First-principles data

r²SCAN gives La3NiSn [P63/mmc, no. 194] a bare plasma frequency ωpl of 2.73 eV, an rms band velocity at the Fermi level of 2.52 ×10⁵ m/s, a ρ0 × λ of 18.7 ×10⁻¹⁶ Ω m², a lowest free-carrier plasma energy of 2.16 eV, a largest principal plasma frequency of 3.62 eV and a best-axis ρλ of 11.8 ×10⁻¹⁶ Ω m².
r²SCAN predicts that NiRu2Al3 [Cmmm, no. 65] has a bare plasma frequency ωpl of 4.93 eV, an rms band velocity at the Fermi level of 7.36 ×10⁵ m/s, a ρ0 × λ of 15.3 ×10⁻¹⁶ Ω m², a lowest free-carrier plasma energy of 4.14 eV, a largest principal plasma frequency of 5.57 eV and a best-axis ρλ of 12.2 ×10⁻¹⁶ Ω m².
r²SCAN predicts that Ag3In [Pmm2] has a bare plasma frequency ωpl of 7.72 eV, an rms band velocity at the Fermi level of 12.5 ×10⁵ m/s, a ρ0 × λ of 10.9 ×10⁻¹⁶ Ω m², a lowest free-carrier plasma energy of 7.20 eV, a largest principal plasma frequency of 7.98 eV and a best-axis ρλ of 10.3 ×10⁻¹⁶ Ω m².
r²SCAN gives Mg3RhIr2Sn3 [P-62m, no. 189] a bare plasma frequency ωpl of 4.40 eV, an rms band velocity at the Fermi level of 5.48 ×10⁵ m/s, a ρ0 × λ of 16.0 ×10⁻¹⁶ Ω m², a lowest free-carrier plasma energy of 3.78 eV, a largest principal plasma frequency of 4.68 eV and a best-axis ρλ of 15.1 ×10⁻¹⁶ Ω m².
r²SCAN predicts that CeCuIn [P-62m, no. 189] has a bare plasma frequency ωpl of 1.72 eV, an rms band velocity at the Fermi level of 1.91 ×10⁵ m/s, a ρ0 × λ of 34.6 ×10⁻¹⁶ Ω m², a lowest free-carrier plasma energy of 1.29 eV, a largest principal plasma frequency of 2.34 eV and a best-axis ρλ of 17.9 ×10⁻¹⁶ Ω m².
r²SCAN predicts that Ca2Ir3Ga [R-3m, no. 166] has a bare plasma frequency ωpl of 3.37 eV, an rms band velocity at the Fermi level of 3.53 ×10⁵ m/s, a ρ0 × λ of 16.9 ×10⁻¹⁶ Ω m², a lowest free-carrier plasma energy of 3.08 eV, a largest principal plasma frequency of 3.87 eV and a best-axis ρλ of 15.6 ×10⁻¹⁶ Ω m².
r²SCAN gives Ca2PdZn5 [Cmcm, no. 63] a bare plasma frequency ωpl of 4.17 eV, an rms band velocity at the Fermi level of 5.52 ×10⁵ m/s, a ρ0 × λ of 16.9 ×10⁻¹⁶ Ω m², a lowest free-carrier plasma energy of 3.81 eV, a largest principal plasma frequency of 4.42 eV and a best-axis ρλ of 15.0 ×10⁻¹⁶ Ω m².
r²SCAN gives Sc2RhAl [Fm-3m, no. 225] a bare plasma frequency ωpl of 4.30 eV, an rms band velocity at the Fermi level of 5.07 ×10⁵ m/s and a ρ0 × λ of 14.1 ×10⁻¹⁶ Ω m².